Simulation summary

With SCAN+rVV10, we obtain for ordered PbGe0.5Si3.5 (R3m) a calculated E_g of 0.00 eV.